Calculated properties

At the DFT-HSE06 level, N-doped amorphous Ga-Zn-O (one N_O, Ga:Zn = 1:2) (O site with Ga–O = 1.85 Å and Zn–O = 1.97, 2.02, 2.12 Å before defect formation) (remark: a learned potential made the glass; not checked against measurements, and a related check on crystals missed; one site in one model) shows a (+/−) charge transition level above the VBM of 1.60 eV. According to PBE0-D3(BJ)/SMD//B3LYP-D4, the aqueous cleavage of the Si-O bond of SiF-O at a corner of the cage Si4O6, whose other corners bear H (a cluster model of SiO2) by H3PO4 (3 additional explicit H₂O, etchant at 1 mol L⁻¹, associative reaction path) (remark: this method missed its lab check; the change with temperature is unreliable) has a common logarithm of the transition-state theory (TST) rate per bond per second in 1 molar etchant at 80 °C of 5.6 and a common logarithm of the transition-state theory (TST) rate per bond per second in 1 molar etchant at 160 °C of 5.0. According to ωB97X-D3(BJ), gaseous Hf(MeCp)(NMe2)3⁺ (doublet, cation of: tris(dimethylamido)(methylcyclopentadienyl)hafnium) has a min. Hirshfeld spin pop., single NMe2 ligand of 0.01 and a highest net Hirshfeld spin carried by any one N(CH3)2 ligand of 0.90. At the PBE0-D3(BJ)/SMD//B3LYP-D4 with 12 explicit outer waters level, the aqueous ligand exchange [Fe(H2O)6]³⁺ + C6H4O2²⁻ → [Fe(C6H4O2)(H2O)4]⁺ + 2 H2O (ligand, in any protonation state: catecholate) (remark: the same calculation in ωB97M-V/SMD missed its lab check; the method's mean absolute error on like measurements is 2.2 log units; a ligand is largely a radical, so the oxidation state is only formal) shows a base-10 logarithm of the binding constant K at 25 °C of 24.5.